{"formula": "NbSnPtS6", "sg": "Cm, monoclinic", "case": "freestanding sheet, 2-layer slab", "xc": "PBE", "mean density of states in a window of roughly ±0.2 eV centred on EF [states/eV per atom]": 0.363}
{"formula": "rocksalt nickel monoxide", "case": "Cu-on-Ni substitution (Cu_Ni), 6.25% Cu-doped", "xc": "PBE", "remark": "not the ground state", "spin polarisation in the vicinity of the Fermi level [%]": -4.33}